Calculated properties

compound & symmetry & method & total magnetic moment per atom [μB/atom] \\
\hline
GaLiGeO$_{4}$ & R3, #146 & r2SCAN & 0.0 \\
Cu$_{12}$Li$_{14}$Te$_{13}$ & R3, #146 & r2SCAN+rVV10 & 0.0 \\
Fe$_{11}$YSi & Imm2, #44 & PBEsol & 1.6 \\
Al$_{4}$Si$_{3}$O$_{12}$ & P2$_{1}$2$_{1}$2, #18 & r2SCAN & 0.0 \\
ThSn2O4 & I4/mmm & r2SCAN+rVV10 & 0.0 \\
YAgZnAs2 & P3m1 & HSE06 & 0.0 \\
HfF$_{4}$ (hafnium tetrafluoride) & R3m, #160 & r2SCAN+rVV10 & 0.0 \\
AlCoSi & F$\bar{4}$3m, #216 & r2SCAN & 0.0 \\
AlMgF$_{5}$ & C2/c, #15 & r2SCAN & 0.0 \\
AlTlF$_{6}$ & R$\bar{3}$, #148 & r2SCAN+rVV10 & 0.0 \\
Cr$_{12}$V$_{9}$Nb$_{16}$CsSi$_{6}$Te$_{2}$ & P$\bar{6}$m2, #187 & r2SCAN & 0.0 \\
HfZnGa2 & P42/mmc & r2SCAN & 0.0 \\